Crystal & Symmetry & Case & Method & Remark & Result \\
\hline
clean monoclinic HfO₂(1̄11) slab & - & O atom (bonded to C; one of 3 alike) of intact adsorbed dicobalt hexacarbonyl tert-butylacetylene, adsorbate coverage of 0.76 per nm² & r2SCAN ΔSCF on r2SCAN+rVV10 geometries & its lab check passed, but had no case like this; at best metastable, as a reacted form is lower; less sure, as electrons probably drifted into a level that the hole pulls down & O 1s BE (vs. E_vac of the adsorbate-free surface, one-point calibration to experiment) 538.25 eV; O 1s chemical shift referenced to the substrate's own O 1s line 2.77 eV; core-hole screening contribution to the O 1s BE shift relative to the substrate signal 0.58 eV \\
hydroxylated wurtzite ZnO(0001), with 5.6 bridging OH per nm² & - & surface Zn atom (bonded to 3 O, and to O of the adsorbate; 1.3 Å below the adsorbate-free surface's top heavy atom) beside intact adsorbed H2O, coverage 0.92 per nm² & r2SCAN+rVV10 & the slab has an unscreened polarization field; a bond of the surface opens & d_min(Zn–O) 1.97 Å; longest Zn–O bond length 1.99 Å; d(Zn–O_ads) 2.02 Å \\
4H-SiC & - & V_Si-P_Si pair, global-minimum configuration found for each charge state & r2SCAN & not checked against measurements & min eig(Pij), elastic dipole tensor, q = -2, EF − E_VBM = 0 (positive for expansion) -3.4 eV; middle eigenvalue of the elastic dipole tensor, charge state -2, EF at the valence band maximum (positive for lattice expansion) 0.7 eV; elastic dipole tensor, max. principal value (q = -2, EF at VBM, > 0 for expansion) 8.8 eV \\
GaN & - & S_N-Cd_Ga pair, spin-1/2 center with charge +1 and roughly C1 symmetry & DD-PBE0 on HSE06 geometries & - & total cadmium spin population 0.03 electrons; total gallium spin population -0.03 electrons; total nitrogen spin population 0.98 electrons; total sulfur spin population 0.02 electrons \\
the aqueous cleavage of the Si-O bond of Si(CH2SiH3)(OH)2-OSiH3 (a cluster model of a low-k film or a silane's monolayer) by water (helped by H3PO4) & - & 3 further explicit waters, etchant at 1 mol/L, associative path & ωB97M-V/SMD//B3LYP-D4 & this method missed its lab check; in ωB97M-V/SMD it lies below a neighboring minimum, so is no barrier from that side & ΔG‡(TS1) relative to separated reactants (Si–O formation + 3 H transfers, 25 °C) 95.1 kJ/mol; G(TS2) − G(separated reactants) for Si–O bond breaking with H transfer at 25 °C 86.5 kJ/mol \\
HfZrO₄ & #7 & Y_Hf-F_O pair, ordered alloy, ground-state structure in each charge state & r2SCAN & not checked against measurements & trace of the relaxation volume tensor for q = -2, EF at the VBM 11.7 Å3; trace of the relaxation volume tensor for q = -2, EF at the CBM 7.6 Å3; ∂E^f/∂ε_biax, (001) plane, tensile ε > 0, q = -2, EF = VBM -110 meV/%; formation energy change per unit tensile strain under [100] uniaxial stress, q = -2, EF at the valence band maximum 16 meV/% \\
AgCl(100) & - & reaction Ag* + Cl* + H(Me2amd)(g) → Ag vacancy + Ag(Me2amd)(g) + HCl(g) (Me2amd = N,N'-dimethylacetamidinate) at a top Ag atom (originally bonded to 4 Cl), 1.81 nm² cell & HSE06-D3(BJ)//r2SCAN+rVV10 & r2SCAN+rVV10 missed its lab check on which materials etch; the whole slab distorted, so it may not be the real surface & energy of the overall reaction per atom removed 4.05 eV \\
a-In–Ga–Zn–O with cation ratio In:Ga:Zn = 2:1:2 & - & Ga atom (bonded to 4 O; 2.86 Å from the defect) at interstitial H (charge -1; as H on metal; nearest metals In at 1.8 Å, In at 2.2 Å, Ga at 2.7 Å, Zn at 2.8 Å and Ga at 2.9 Å) & r2SCAN & not checked against measurements; a learned potential made the glass; usually not the lowest form at this charge; without the cell's charged background, about 0.2 eV higher per unit of positive charge; with the core hole its sign may differ & Ga 1s XPS binding energy shift (initial-state approximation) referenced to the mean of all Ga sites in the defect-free film 0.27 eV; ΔEB(Ga 1s, initial state) with respect to the same site in the defect-free cell -0.06 eV \\
gaseous GaMe2(Me-amd) & - & name: (N,N'-dimethylacetamidinato)dimethylgallium & G0W0@ωB97X-D3(BJ)//ωB97X-D3(BJ) & not checked against measurements & electron binding energy of occupied level 14, numbered downward from the highest with degenerate levels taken together 16.4 eV; electron binding energy of occupied level 15, numbered downward from the highest with degenerate levels taken together 16.5 eV; electron binding energy of occupied level 16, numbered downward from the highest with degenerate levels taken together 17.5 eV; electron binding energy of occupied level 17, numbered downward from the highest with degenerate levels taken together 21.2 eV; electron binding energy of occupied level 18, numbered downward from the highest with degenerate levels taken together 23.1 eV; electron binding energy of occupied level 19, numbered downward from the highest with degenerate levels taken together 24.0 eV \\
amorphous InGaZnO4 of low density (5.24 g/cm³) & - & O atom (neighbours Ga at 1.98 Å (which has 5 O), Ga at 2.05 Å (4 O), In at 2.08 Å (3 O); 2.33 Å from the defect) at an O vacancy with one H 2.5 Å away (charge 0; as H on metal; the missing O was bonded to 1 In, 1 Ga and 1 Zn; the metals nearest to the vacant site are In at 2.0 Å, Zn at 2.2 Å, In at 2.6 Å, Ga at 3.1 Å and Zn at 3.1 Å) & r2SCAN & not checked against measurements; a learned potential made the glass; this form is never the stable one in HSE06 & contact hyperfine parameter for O-17 -19.1 MHz; smallest-magnitude principal component of the oxygen-17 hyperfine interaction -7.2 MHz; intermediate-magnitude ¹⁷O A-tensor principal component -7.9 MHz; principal ¹⁷O HFCC (largest in magnitude) -42.2 MHz \\
cubic In₂O₃ (space group Ia-3) in which Zr replaces 1.56% of the In atoms (4.8×10²⁰ cm⁻³) & - & periodic dopant array (neutral), site among 6 O, lattice not relaxed for doping (undoped r2SCAN), site symmetry 2 & r2SCAN & the same calculation in HSE06 missed its lab check; another form is close in energy, and other methods may prefer it & Δm*_opt/m*_opt due to SOC (rigid-band undoped host, same electron count) 0.0 % \\
reaction ZrCpCl* → Zr(Cp)* + Cl* on Al-terminated D023-ZrAl3(110) & - & - & harmonic transition-state theory on r2SCAN+rVV10//rev-vdW-DF2 & the same calculation in rev-vdW-DF2 missed its lab check on barriers & log10 k_fwd (s⁻¹) at 200 °C 6.5; log10 k_fwd (s⁻¹) at 300 °C 7.7; log10 k_fwd (s⁻¹) at 400 °C 8.5; log10 of the reverse rate coefficient in s⁻¹ per surface site at 300 °C, for unit coverages of the reacting species 6.8 \\
tetragonal rutile SnO₂ & - & N_O center & r2SCAN & - & number of unpaired electrons in the +5 charge state 0.0; number of unpaired electrons in the +1 charge state 0.0 \\
the reaction CH3C(CH3)O* → CH3C(CH2)O* + H* on W(110) & - & - & optB88-vdW//rev-vdW-DF2 & not checked against measurements & energy of reaction with all species adsorbed separately -0.60 eV \\
amorphous HfO₂ on an amorphous InGaZnO₄ substrate & - & O atom (bonded to 1 Ga at 1.79 Å, 1 Zn at 1.95 Å and 1 In at 2.23 Å; 2.7 Å from the defect's centre; 5.0 Å into the amorphous InGaZnO4 from the interface) at an O vacancy (charge +2; 6.3 Å into the amorphous InGaZnO4 from the interface) in a stack & PBEsol ΔSCF on HSE06 geometries & atoms' shifts narrowly missed their lab check; one small model of the interface; includes a wider rearrangement of the stack; atoms move off their sites & ΔEB(O 1s) relative to the same atom in the defect-free system 0.14 eV; initial-state contribution to the O 1s core-level shift relative to the same atom without the defect 0.16 eV; final-state contribution to the O 1s core-level shift relative to the same atom without the defect -0.02 eV \\
gaseous NbCl5(py) & - & name: pentachloro(pyridine)niobium & r2SCAN-D4//ωB97X-D3(BJ) & not checked against measurements & VIE 9.47 eV; adiabatic ionization potential 9.22 eV; vertical electron affinity 2.29 eV; adiabatic electron affinity 2.64 eV; vertical detachment energy (VDE) of the anion 2.76 eV \\
a-In–Ga–Zn–O with cation ratio In:Ga:Zn = 3:1:1 & - & O atom (bonded to 2 In and 2 Zn; 3.26 Å from the defect) at an O vacancy holding one H (charge +1; as H on metal; the missing O was bonded to 2 In, 1 Ga and 1 Zn; nearest metals Ga at 1.8 Å, Zn at 2.3 Å, In at 2.6 Å, In at 2.9 Å and In at 3.1 Å) & LAK on r2SCAN geometries & such values missed their lab check; a learned potential made the glass & C_Q(¹⁷O) 2.11 MHz \\
O vacancy near the interface of amorphous Al₂O₃ on single-layer WSe₂ & - & z = 2.1 Å into a-Al₂O₃ (z = 0 at interface 2), bonding neighbors: 3 Al & HSE06+D3(BJ) & one site in one model; not converged with the cell's size; a lower structure may be missing; this method missed its lab check; includes rebonding & mass-weighted displacement ΔQ between charge states +2 and 0 11.8 amu^½ Å \\
a-Ga-Zn-O (cation ratio Ga:Zn = 1:2) & - & O atom (bonded to 1 Ga and 2 Zn; 3.45 Å from the defect) at an O vacancy with one H 2.1 Å away (charge +1; as H on metal; the missing O was bonded to 3 Ga; the metals nearest to the vacant site are Ga at 1.9 Å, Ga at 2.2 Å, Ga at 2.4 Å, Zn at 2.6 Å and Zn at 2.7 Å) & LAK on r2SCAN geometries & such values missed their lab check; a learned potential made the glass & C_Q(¹⁷O) 4.75 MHz \\
amorphous SiO2 with 4.1 OH per nm² & - & band of the Si-O stretch of OH bonded to Si (mixed with the Si-O stretch of O bonded to Ru and Si; the higher in wavenumber of 2 such; one mode per cell) at the reacting site after the step O-H* + O-Ru(EtCp)* → (O)2Ru* + EtCpH (earlier: Ru(EtCp)(dmpd) binds at O-H and loses dmpd as Hdmpd; dmpd = 2,4-dimethylpentadienyl), 1.5 nm² cell & r2SCAN+rVV10 & not checked against measurements; one small patch, and a learned potential made the glass; the product may have lower forms & IR intensity per cell with the field normal to the surface 0.1 km/mol \\
HNMe2 adsorbed on AlN(0001), with OH on three in four of the top Al atoms and H2O on the rest & - & molecular adsorption, coverage 1.00 nm⁻² & r2SCAN+rVV10 & not checked against measurements; the slab has an unscreened polarization field; the surface is metastable, as it has a lower form; at best metastable, as a reacted form is lower in r2SCAN+rVV10 & adsorption energy (negative if bound) -0.64 eV \\
reactant-side complex (gas-phase protolysis, Ga(C₂H₅)(CH₃O)₂ + CH₃OH → Ga(CH₃O)₃ + C₂H₆) & - & calculated as a singlet & ωB97X-D3(BJ) & - & r_Ga–C (bond cleaved in the reaction) 1.96 Å; Ga-C Mayer bond order (bond broken by the reaction) 1.04; r_H–O (bond cleaved in the reaction) 0.98 Å; H-O Mayer bond order (bond broken by the reaction) 0.91; d(Ga–O) for the bond formed by the reaction 2.11 Å; Ga-O Mayer bond order (bond formed by the reaction) 0.38 \\
COOH* → CO₂* + H* on the Si/Ti-terminated C54-TiSi₂(131) surface (lattice parameters a < b < c) & - & - & rev-vdW-DF2 & not checked against measurements & energy of reaction with all species adsorbed separately -0.57 eV \\
c-BAs & - & I_As center & r2SCAN & the spin is unsure & number of unpaired electrons in the +2 charge state 0.0; number of unpaired electrons in the +1 charge state 1; m_loc(I), q = +1, PAW-sphere projection 0.06 μB \\
hydroxylated β-Ga2O3(010), with 5.8 terminal OH and 5.8 bridging OH per nm² & - & reaction O-H* + GaBr3 → O-GaBr2* + HBr (first ligand exchange), 1.37 nm² cell & transition-state theory on rev-vdW-DF2//r2SCAN+rVV10 & r2SCAN+rVV10 missed its lab check on barriers; a lower path may exist; the products lie above the transition state; the saddle may be that of another motion; this method's largest rise lies between other states & log k (base 10, s⁻¹) relative to an intermediate as the starting state, T = 100 °C 4.1; log k (base 10, s⁻¹) relative to an intermediate as the starting state, T = 200 °C 6.2; log k (base 10, s⁻¹) relative to an intermediate as the starting state, T = 300 °C 7.6; log k (base 10, s⁻¹) relative to an intermediate as the starting state, T = 400 °C 8.6 \\
atomic O adsorbed on Rh(111) precovered with 9.9 F per nm² & - & 1.01 nm² cell & rev-vdW-DF2 & this method missed its lab check on clean surfaces & formation energy referenced to gas-phase H₂O and H₂ 0.80 eV; change in E_ads with respect to the pristine surface (positive = less strongly bound) 0.58 eV \\
a-Ga-Zn-O (cation ratio Ga:Zn = 2:1) & - & no defects, quench #6 & HSE06 ΔSCF on r2SCAN geometries & such values missed their lab check; a learned potential made the glass & average O 1s − Ga 2p core-level binding energy difference minus that of crystalline β-Ga₂O₃ -0.13 eV; shift in the average binding-energy separation (O 1s minus Zn 2p) with respect to crystalline ZnO 0.04 eV \\
bare iridium (111) substrate & - & band of the skeletal bend at N bonded to two C, Hf and Ir (mixed with the skeletal bend at Hf bonded to three Ir and three N; the lower in wavenumber of 2 such; 2 modes per cell) at the reacting site after the step Hf(NMe2)4 → Hf(NMe2)3* + NMe2*, computational cell 1.0 nm² in area & PBEsol & not checked against measurements; the product may have lower forms & IR intensity per cell with the field normal to the surface 1.9 km/mol \\
Ru on the Ni site at the (011) twin boundary in MnP-type NiSi & - & 1.51 solutes per nm² of boundary & PBEsol + Landauer transport & the same calculation in r2SCAN missed its lab check on pure metals' clean boundaries; may not be converged & change in specific resistance relative to the clean grain boundary 0.17 fΩ m²; RA 1.95 fΩ m²; mean electron reflection probability 52.7 %; area-normalised Landauer conductance, G/A 0.2700 ×10¹⁵ S/m² \\
h-BN & - & B_N-B_N pair, at the measured lattice, charge -1, spin 1/2, about Cs symmetry, nucleus: N with 3 B at 1.38 to 1.43 Å, 2.53 Å from the atom with the most spin & r2SCAN on HSE06 geometries & - & ¹⁴N NQCC 1.01 MHz; N↑ − N↓ in the atom's Voronoi cell -0.002 electrons \\
hydroxylated α-Al2O3(0001), with 15.3 bridging OH per nm² & - & reaction O-H* + O-Ga(OH)2* → (O)2Ga(OH)* + H2O (condensation; following O-H* + GaMe3 → O-GaMe2* + CH4 and then O-GaMe2* + H2O → O-GaMe(OH)* + CH4 and then O-GaMe(OH)* + H2O → O-Ga(OH)2* + CH4; the grafted Ga is bonded to one O and one OH of the surface), 1.37 nm² cell & r2SCAN+rVV10 & not checked against measurements; the path ends above the lowest product, and the step's own rise may be far lower & overall barrier Eb (biggest climb from any state to a downstream state, up to and including desorption) 1.27 eV \\
a-In–Ga–Zn–O with cation ratio In:Ga:Zn = 1:2:1 & - & Ga atom (neighbours O at 1.85, 1.89, 1.92, 2.03 and 2.30 Å; nearest metal Ga at 2.92 Å), no defects, quench #8 & r2SCAN ΔSCF & not checked against measurements; a learned potential made the glass & Ga 2p core-level binding energy shift relative to the Ga average in the defect-free film 0.27 eV \\